Rh$_{4}$InBi$_{12}$ (Im$\bar{3}$, cubic) | r2SCAN+rVV10 | CIE L*: 83 | CIE 1976 a* coordinate: -2 | b* value: 1 | C*$_{ab}$: 2
ScZr$_{3}$ (Pmm2, orthorhombic) | DFT-r2SCAN | CIE L*: 82 | CIE 1976 a* coordinate: -1 | b* value: 2 | C*$_{ab}$: 2
YMg5Ni (Cmcm) | DFT-r2SCAN | CIE L*: 88 | CIE 1976 a* coordinate: -1 | b* value: 1 | C*$_{ab}$: 1
Li$_{2}$Au$_{5}$Cd (I4/mmm, tetragonal) | DFT-r2SCAN | CIE L*: 87 | CIE 1976 a* coordinate: 7 | b* value: 10 | C*$_{ab}$: 12
LaRhAu2 (C2/c) | DFT-r2SCAN | CIE L*: 75 | CIE 1976 a* coordinate: -2 | b* value: 1 | C*$_{ab}$: 2
Mg$_{12}$ZnGa$_{3}$ (P4/mmm, tetragonal) | DFT-r2SCAN | CIE L*: 92 | CIE 1976 a* coordinate: 2 | b* value: 1 | C*$_{ab}$: 2
Ta$_{2}$VB$_{6}$ (P6/mmm, hexagonal) | DFT-r2SCAN | CIE L*: 85 | CIE 1976 a* coordinate: 0.00 | b* value: 10 | C*$_{ab}$: 10
LaNi$_{2}$Pt (R$\bar{3}$m, rhombohedral) | DFT-r2SCAN | CIE L*: 76 | CIE 1976 a* coordinate: 3 | b* value: 2 | C*$_{ab}$: 3